First-principles data

regular Si atom (as a self-trapping site) near the interface of monoclinic HfO2(001) on amorphous SiO2, interface 1, depth 0.6 Å into a-SiO2, 4 oxygen neighbors; HSE (remark: one site in one model; a metastable level; the carrier is trapped on other atoms nearby; this method missed its lab check); +2/+1 transition energy with respect to the valence-band top of monoclinic HfO2: 1.32 eV; (+2/+1) charge transition level below the CBM of monoclinic HfO2: 4.36 eV; +2/+1 trap level above the valence band edge of amorphous SiO2: 1.86 eV; separation between the amorphous SiO2 conduction-band edge and the +2/+1 trap level, E_C − E_t: 5.61 eV; +1/0 transition energy with respect to the valence-band top of monoclinic HfO2: 0.96 eV; (+1/0) charge transition level below the CBM of monoclinic HfO2: 4.72 eV